First-principles data

- TiZn6 [R-3m], (0001) surface, 6.9 Å film: SevenNet-0 (machine-learned potential) specific surface energy 0.75 J/m^2
- trigonal PdRh2 [P-3m1], (0001) face, 19.8 Å film: r2SCAN+SOC specific surface energy 2.47 J/m^2
- rhombohedral AgPd2Y4 [R-3m], (10-11) face, 8.4 Å film: BLYP (remark: doubtful: it includes the strain energy of another functional's geometry) specific surface energy 0.86 J/m^2
- hexagonal AgAu5 [P-62m], (10-10) face, 8.6 Å film: r²SCAN specific surface energy 1.08 J/m^2